Simulation summary

zirconium(IV) oxide in P21/c, monoclinic baddeleyite phase, a < b < c, β = 99°, [010] tension, all other stress components relaxed
functional: DFT-r2SCAN
Young's modulus E in the linear elastic regime: 229 GPa

Cu-Sn compound Cu3Sn in Pmmn, D0a with b < c < a, tensile loading in the [001] direction, remaining five stress components at zero
functional: DFT-r2SCAN
Young's modulus E in the linear elastic regime: 90 GPa

scandium(III) nitride in Fm-3m, under [111] uniaxial tensile stress
functional: DFT-r2SCAN
Young's modulus E in the linear elastic regime: 422 GPa

TiSi2 in Cmcm, C49 structure, axes a < c < b, in tension along [010], other stresses relaxed
functional: DFT-r2SCAN
Young's modulus E in the linear elastic regime: 178 GPa

indium monophosphide in P63mc, hexagonal wurtzite, tensile loading parallel to [0001], cell otherwise free to deform
functional: DFT-r2SCAN
Young's modulus E in the linear elastic regime: 120 GPa

ruthenia in P42/mnm, rutile-type, [100] uniaxial tension, all other stress components relaxed
functional: DFT-r2SCAN
Young's modulus E in the linear elastic regime: 95 GPa